DFT results

We ran transition-state theory on r²SCAN+rVV10 on a single Co atom adsorbed at a close-packed step of Ag(100) (remark: this method missed its lab check on barriers; the prefactor is assumed, and may be tenfold off) and found that its rate per path of descending the step by exchange (25 °C) is 1.3e+07 s⁻¹, its rate per path of descending the step by exchange (100 °C) is 1.6e+08 s⁻¹, its rate per path of descending the step by exchange (250 °C) is 2.8e+09 s⁻¹ and its rate per path of descending the step by exchange (400 °C) is 1.4e+10 s⁻¹.